Task: estimate the rev-vdW-DF2//r2SCAN+rVV10 result for CoCp(CO)2 adsorbed on Si0.5Ge0.5(100), with OH on each dimer's Si and H on its Ge, on alternate sides of the row (coverage 0.82 per nm², intact) (remark: not checked against measurements; one random arrangement of the alloy).
Answer: adsorption energy E_ads (negative = exothermic) -0.63 eV